Simulation summary

Crystal	Space group	Method	Formation enthalpy [eV/atom]
tetragonal cesium sodium niobium selenide CsNa2NbSe4	I-42m	PET-MAD-S 1.6+D3(BJ) (machine-learned potential)	-1.2
orthorhombic intermetallic Ru2CuAl6	Immm	MACE-MPA-0 (machine-learned potential)	-0.3